Simulation summary

We ran r2SCAN on HSE06 geometries on Cr on Si's site in beta-Si3N4 [P63/m] (charge -1, spin 3/2, about Cs symmetry, nucleus: N with 2 Si at 1.70 Å and 1 Cr at 1.89 Å, 1.89 Å from the atom with the most spin) (remark: in a test radical the isotropic part was over 25% off the all-electron value) and found that its ¹⁴N isotropic hyperfine coupling constant is -3.58 MHz and its b(¹⁴N) in A∥ = a + 2b is -0.27 MHz.